DFT results

hydroxylated anatase TiO2(001), with 4.7 terminal OH per nm², surface O atom (bonded to Ti; accepting an H bond from N, accepting 2 H bonds from O; 0.2 Å below the adsorbate-free surface's top heavy atom) beside reacted SiMe3(NEt2) (turned into C7H20NSi (with H from the slab, with no bond to the surface)), coverage 0.78 per nm² / r2SCAN+rVV10 (remark: the real surface's full reconstruction is left out; other products may be lower) / O–Ti bond length: 1.72 Å / shortest d(H···A) of the accepted O–H···A hydrogen bonds: 1.53 Å / H···A distance as acceptor A in N–H···A: 1.59 Å